| Crystal | System | Functional | Result |
|---|---|---|---|
| fourth intermediate in the aqueous cleavage of the Si-N bond of Si(NH2)2(OH)-NH2 (a cluster model of silicon nitride) by F⁻ | 3 further explicit waters, etchant at 1 mol/L, associative path; at this point: adduct | B3LYP-D4/C-PCM | interatomic distance r(Si-N) for the bond to the departing group 1.772 angstrom; internuclear separation R(Si–F) of the new bond 1.735 angstrom; ∠(new ligand–central atom–leaving group) 91 deg |
| the second transition state in the aqueous cleavage of the Si-N bond of Si(NHSiH3)2(NH2)-NHSiH3 (a cluster model of silicon nitride) by HO2⁻ (keeping its O-O bond) | 3 further explicit waters, etchant at 1 mol/L, associative path; at this point: H transfer | B3LYP-D4/C-PCM | interatomic distance r(Si-N) for the bond to the departing group 1.976 angstrom; imaginary frequency magnitude 913 1/cm |
| second transition state in the aqueous cleavage of the Si-N bond of SiF2-NH in the ring SiF2NH(SiH2NH)3 (a cluster model of silicon nitride) by HF | 3 further explicit waters, etchant at 1 mol/L, associative path; at this point: H transfer | B3LYP-D4/C-PCM | interatomic distance r(Si-N) for the bond to the departing group 1.790 angstrom; imaginary frequency magnitude 828 1/cm |
| second saddle point for aqueous scission of the Si-N bond in Si(NH₂)(OH)₂-NHSiH₃ by H₃PO₄ in the presence of H₃O⁺ (silicon nitride cluster model) | 3 further explicit waters, etchant at 1 mol/L, its parts already together, associative path; at this point: H transfer | B3LYP-D4/C-PCM | interatomic distance r(Si-N) for the bond to the departing group 1.795 angstrom; imaginary frequency magnitude 900 1/cm |